{"formula": "CuPt-ordered Ga2AsSb", "sg": "R3m", "case": "(11-20) surface, 4.2 Å film", "xc": "revPBE", "electron affinity χ [eV]": 3.46}
{"formula": "(101̄0) wurtzite BP surface", "case": "8.3 Å film", "xc": "RPBE", "electron affinity χ [eV]": 4.27}
{"formula": "(112̄0) InAlZnO₄ surface", "sg": "R3m, No. 160", "case": "6.6 Å film", "xc": "PBE+D3", "electron affinity χ [eV]": 4.58}
{"formula": "SnGeO4", "sg": "Cmmm", "case": "(010) surface, 13.1 Å film", "xc": "PBE", "electron affinity χ [eV]": 6.77}